Calculated properties

We ran DFT-r2SCAN on Hg4SSeTe2 [I-42m, #121] (-1.2% strain applied along the [110] axis) and found that its calculated bandgap energy is 0.00 eV.

We ran SevenNet-0 (machine-learned potential) on ZnCdTi4O10 [Amm2, #38] and found that its mean atomic volume is 14.4 Å3/atom.

When In2Al2PSb3 [R3m, #160] is calculated with DFT-PBEsol, the Debye temperature (elastic) is 241.7 K.

We ran r2SCAN+rVV10 on Na2TeI6 [P-31m, #162] and found that its ΔHf is -0.99 eV per atom.

When CaYPt4Zn2 [P-6m2] is calculated with DFT-r2SCAN, the phonon contribution to the basal-plane electrical resistivity at 300 K is 18.62 μΩ-cm, the phonon-induced electrical resistivity in the c direction at 300 K is 53.89 μΩ-cm, the e-ph coupling constant is 0.444 and the conduction-electron mean free path at 300 K is 6.898 nm.

When Ga3P2As [I-4m2] is calculated with PET-OMat-S (machine-learned potential), the mean atomic volume is 21.8 Å3/atom.

When Sr2Zn2In2Cd3Ga [C2] is calculated with OFR2, the near-Fermi-level density of states (DOS, window half-width ≈ 0.4 eV) is 0.414 states/eV per atom and the energy of mixing ΔE_mix (reference states: SrZnInGa2 and SrZnInCd2, both in space group Imm2) is 10.82 meV per atom.

We ran DFT-r2SCAN on Lu2TaBiO8 [C2, #5] (remark: without LO-TO splitting) and found that its ω_max(Γ) is 794 cm⁻¹.

We ran DFT-PBEsol on Hf4AuGeC2 [P-6m2, #187] and found that its bulk modulus B0 is 170 GPa.

When Pt2SnSiS2 [P2_1, #4] is calculated with DFT-r2SCAN, the density is 9.260 g/cm^3, the mean nearest-neighbor separation is 2.376 angstrom, the unit-cell edge length a is 5.994 angstrom, the cell length b is 5.947 angstrom, the c is 6.051 angstrom and the β (conventional cell) is 91.73 deg.

When Cd3Hg3Se2Te4 [C222, #21] is calculated with Stillinger-Weber (force field), the transverse elastic wave velocity in the polycrystal is 1.643 km/s and the Debye temperature (elastic) is 172.9 K.

When Sr2AlVO6 [Fm-3m, #225] is calculated with DFT-PBEsol, the ΔHf is -2.98 eV per atom.

When SnHfTa2S8 [P2/m, #10] is calculated with HSE06+D3(BJ), the near-Fermi-level density of states (DOS, window half-width ≈ 0.4 eV) is 0.285 states/eV per atom.

We ran DFT-HSE06 on CsKAgSb [P2_1/m, #11] (-3.6% equibiaxial strain in (001)) and found that its mean atomic volume is 37.8 Å3/atom.

When Cd4SSe2Te [R3m] (+2% biaxial strain in the (10-10) plane) is calculated with DFT-PBEsol (remark: without LO-TO splitting), the ω_max(Γ) is 264 cm⁻¹.

When Tl2ZrBr6 [C2/m, #12] is calculated with DFT-r2SCAN, the hole eff. mass (directional harmonic avg.) is 1.471 m₀.